{"compound": "orthorhombic PtCoLa", "space_group": "Imma", "method": "PET-OMat-S (machine-learned potential)", "K_0 [GPa]": 96}